formula	system	functional	remark	result
oxygen-vacancy–nitrogen complex near the interface of an amorphous Al2O3 film on amorphous InGaZn4O7	depth in a-Al2O3 = 0.7 Å, relative to interface 1	HISS	one site in one model; the glass itself may hold the carrier; the same calculation in HSE06 missed its lab check	defect level (+1/0) above EV of a-InGaZn4O7 0.70 eV; defect level (0/-1) above EV of a-InGaZn4O7 2.91 eV
N_O-H complex near the a-HfO2/a-InGaZn4O7 interface	depth in a-InGaZn4O7 = 0.5 Å, relative to interface 1	r2SCAN	one site in one model; a metastable level in HSE06; the glass itself may hold the carrier; the passivant doesn't stay bonded at the defect; its depth differs with its charge; the same calculation in HSE06 missed its lab check	defect level (+2/+1) above EV of a-InGaZn4O7 0.97 eV; defect level (+1/0) above EV of a-InGaZn4O7 0.42 eV